DFT results

Task: estimate the HSE result for Al vacancy in GaAlTe3 in Cc.
Answer: double acceptor level (2-/-) above E_v 1.20 eV, double acceptor level (2-/-) below E_c 0.20 eV, triple acceptor level (3-/2-) above E_v 1.29 eV and triple acceptor level (3-/2-) below E_c 0.11 eV